Within r2SCAN+rVV10, NiSe₄ (P1) is found to have a net magnetic moment μ of 0.0 μ_B/atom.
Ag₃RuCl₆ (P3̄1c) was studied in r2SCAN+rVV10, where its net magnetic moment μ equals 0.0 μ_B/atom.